- YAgTeS [R-3m], (10-11) facet, Te-terminated, with Ag beneath: r2SCAN+rVV10 occupied surface-state energy relative to the VBM 0.12 eV, azimuthally averaged tensile surface stress 1.0 N/m
- Ba(NO3)Cl [Pnma], (001) surface, ending in Cl over Ba: r²SCAN occupied surface-state energy relative to the VBM 0.49 eV, azimuthally averaged tensile surface stress 0.4 N/m